Calculated properties

CH7F5N6O2S (P-1) (at 2 GPa) was studied in r²SCAN+D3(BJ) (remark: without LO-TO splitting), where its maximum zone-center phonon frequency (no LO-TO splitting) equals 3697 cm⁻¹.
Within PET-OMat-S (machine-learned potential), PdIn4 (I4_1/a) (remark: without LO-TO splitting) is found to have a maximum zone-center phonon frequency (no LO-TO splitting) of 149 cm⁻¹.
Within PET-OMat-S (machine-learned potential), HfZr2Pt4Ge4 (Immm) (remark: without LO-TO splitting) is found to have a maximum zone-center phonon frequency (no LO-TO splitting) of 282 cm⁻¹.
Within GGA-PBEsol, ordered NaAl0.5Ga0.5S2 (C2) (remark: without LO-TO splitting) is found to have a maximum zone-center phonon frequency (no LO-TO splitting) of 461 cm⁻¹.
Within MACE-MPA-0 (machine-learned potential), CoPt12Li3 (P4/mmm) (remark: without LO-TO splitting) is found to have a maximum zone-center phonon frequency (no LO-TO splitting) of 353 cm⁻¹.
A nanosheet of zinc chloride (+1.5% biaxial strain in its plane) was studied in PET-OMAD-S (machine-learned potential) (remark: without LO-TO splitting), where its maximum zone-center phonon frequency (no LO-TO splitting) equals 259 cm⁻¹.
Within SevenNet-0 (machine-learned potential), HfNbIr6 (Fm-3m) (remark: without LO-TO splitting) is found to have a maximum zone-center phonon frequency (no LO-TO splitting) of 140 cm⁻¹.
Within PET-OMat-S (machine-learned potential), MnFe7 (I4/mmm) (remark: without LO-TO splitting) is found to have a maximum zone-center phonon frequency (no LO-TO splitting) of 296 cm⁻¹.
TiVPb2S8 (P-3m1) was studied in rVV10 (remark: without LO-TO splitting), where its maximum zone-center phonon frequency (no LO-TO splitting) equals 300 cm⁻¹.
Within GGA-PBEsol, LaPd2Al2 (P4/nmm) (+1.5% biaxial strain in the (001) plane, other dimensions held) (remark: without LO-TO splitting) is found to have a maximum zone-center phonon frequency (no LO-TO splitting) of 292 cm⁻¹.
Within HSE06 hybrid DFT, WRuCoAl (Pmmm) (remark: without LO-TO splitting) is found to have a maximum zone-center phonon frequency (no LO-TO splitting) of 348 cm⁻¹.
Within PET-MAD-S 1.6 (machine-learned potential), wolframite-type magnesium molybdate (remark: without LO-TO splitting) is found to have a maximum zone-center phonon frequency (no LO-TO splitting) of 873 cm⁻¹.